Computed values

orthorhombic Gd₂WO₆ (space group P2₁2₁2₁, orthorhombic) / r²SCAN (remark: the magnetic order is undecided) / magnetic moment: 0.0 Bohr magnetons per atom
trigonal SrMg₇Zn₄O₁₂ (space group P3m1, trigonal) / r2SCANh / formation energy from the elements: -2.4 eV/atom
orthorhombic AuSb (space group Pmma, orthorhombic) / r2SCAN+rVV10 / magnetic moment: 0.0 Bohr magnetons per atom
monoclinic ZrWO₅ (space group C2/c, monoclinic) / G₀W₀@r2SCAN, before the exciton / computed QP gap E_g (G₀W₀, no e–h interaction): 5.07 eV
monoclinic CuPtTe₄ (space group P2/m, monoclinic) / r2SCAN+rVV10 / magnetic moment: 0.0 Bohr magnetons per atom
triclinic AlW₃O₈ (space group P1̄, triclinic) / r2SCAN+U / cell volume per atom: 11 A^3/atom
orthorhombic Dy₂SbSe (space group Pmmn, orthorhombic) / r2SCAN+rVV10 (remark: 100% if the elements aren't told apart) / percentage area of the main crystallographic form in the equilibrium habit: 66 %
(101̄4) rhombohedral As₄SeS₂ surface (space group R3̄m, rhombohedral) / r2SCAN+D4 (remark: perhaps lowered by a distortion) / surface energy per unit area: 0.4 J m-2
(0001) rhombohedral Sb₂Te₂S surface (space group R3̄m, rhombohedral) / RPBE / RPBE ΔE_ads(*H): 1.32 eV
(11̄0) triclinic FeSi₄P₄ surface (space group P1, triclinic), spin polarization neglected / r²SCAN (remark: may be polar) / surface energy per unit area: 1.4 J m-2
hexagonal ZrFe₃ (space group P6₃/mmc, hexagonal), dilute Cu impurity / r²SCAN / enthalpy of dissolution per Cu atom: 0.25 eV / enthalpy of dissolution per Cu atom at saturation: 0.32 eV / ΔV per Cu atom: 0.6 Å³ / excess of the dissolution enthalpy at saturation over its element-referenced value: 0.07 eV
tetragonal UFeGa₅ (space group P4/mmm, tetragonal) / r²SCAN / lowest antisite pair formation energy: 1.92 eV
Zr5O2N5 (space group C2/m), interstitial Li / r²SCAN / binding energy of an extra lithium atom to the host lattice: -0.51 eV / insertion voltage V_ins (one Li atom added): -0.51 V / V(host + one Li atom) − V(host): 5.4 Å³ / change in total magnetic moment of the cell on adding one Li atom: 0.00 μ_B
monoclinic Ti₃SnO₈ (space group P2, monoclinic) / derived from HSE06, and from the study of self-trapping (r2SCAN, with the carrier's self-interaction removed), with any spin-orbit correction / computed energy gap, corrected for any spin-orbit coupling, minus the depth of the self-trapped electron state below the CBM: 3.29 eV
tetragonal Mg₇Al₁₆SnGe₈N₃₂ (space group I4̄2m, tetragonal) / r2SCANh / magnetic moment: 0.0 Bohr magnetons per atom
orthorhombic Sc₄Sb₃Se (space group Cmmm, orthorhombic) / r2SCAN+rVV10 / elongation of the equilibrium crystal habit: 1.07 / flatness of the Wulff construction: 1.002 / weighted surface energy of the Wulff shape: 0.69 J m-2 / ΔE_f (5 nm particle): -1.154 eV/atom / Wadell sphericity of the Wulff polyhedron: 0.81
Ga3AlSb4 (space group I-42m) / r²SCAN / bulk modulus B_0: 54 GPa
maricite NaNiPO4 (space group Pnma) / r2SCAN+U / bulk modulus B_0: 112 GPa
tetragonal BaCdBi₂ (space group I4/mmm, tetragonal) / r2SCAN+rVV10 / crystal density: 8.29 g/cm³ / energy relative to competing phases: -16 meV atom⁻¹ / atomisation energy per atom: 2.83 eV/atom / density of states at the Fermi level: 0.16 per eV per atom; vs measured: density = 8.27 g/cm³ (SrZnBi2 type, single crystal, X-ray density, X-ray diffraction)
MoTe6O6F30 (space group P-1) / r2SCAN+rVV10 / computed band gap: 3.2 eV
monoclinic Ca₂Cd₂P₃ (space group C2/m, monoclinic) / DD-RSH-CAM with spin-orbit coupling / computed DD-RSH-CAM minimum direct gap minus fundamental gap: 0.14 eV
cubic ZrTaBe₄ (space group F4̄3m, cubic) / r²SCAN / cell volume per atom: 12 A^3/atom
CaGd2Te4 (space group C2/m) / r2SCAN+rVV10 / maximum atomic magnetic moment μ_max: 7.03 μ_B / saturation magnetisation μ_0M_s: 0.00 T / lowest energy among non-FM spin configurations, referenced to FM: -1 meV per magnetic atom
tetragonal ordered Mg₀.₄Zn₀.₆Se₀.₂S₀.₈ (space group I4̄m2, tetragonal) / r2SCAN+rVV10 / G: 27 GPa / elastic modulus: 71 GPa
wurtzite LiBr (space group P63mc) / r2SCAN+rVV10 / bulk modulus B_0: 22 GPa; vs measured: LiBr (NaCl structure, Fm-3m): bulk modulus = 23.8 GPa (298 K, adiabatic)
trigonal Pr₉In₃N₂ (space group P3̄m1, trigonal) / r²SCAN (remark: 4f moments left out) / maximum atomic magnetic moment μ_max: 0.09 μ_B / saturation magnetisation μ_0M_s: 0.00 T / absolute value of the spin polarization at E_F: 0.00 % / lowest energy among non-FM spin configurations, referenced to FM: -24 meV per magnetic atom
ludwigite-type Ni₂AlO₂(BO₃), (201) surface / r2SCAN+U (remark: may be polar) / surface energy per unit area: 1.4 J m-2
orthorhombic Y₂₀Si₁₁Bi (space group Amm2, orthorhombic) / r²SCAN / G: 55 GPa / elastic modulus: 133 GPa
orthorhombic HfPt₂Zn (space group Pmmn, orthorhombic) / r²SCAN / bulk modulus B_0: 199 GPa
(011) monoclinic Cu₁₆Al₁₅SbSe₁₆S₁₆ surface (space group C2, monoclinic) / r²SCAN (remark: perhaps lowered by a distortion) / surface energy per unit area: 0.5 J m-2
tetragonal BaPd₂PbAs (space group P4/nmm, tetragonal) / r²SCAN / magnetic moment: 0.0 Bohr magnetons per atom
orthorhombic SrZn₂O₃ (space group Cmc2₁, orthorhombic) / r²SCAN / formation energy from the elements: -2.1 eV/atom